Computed values

When Bi diffusion in bulk Cu is calculated with PBEsol (remark: the same calculation in r2SCAN missed its lab check), the relative stability of substitutional Bi (energy above the lowest-energy Bi state there) is 0.00 eV and the energy of the Bi_Cu–v_Cu pair above the most favourable Bi configuration there is 0.64 eV.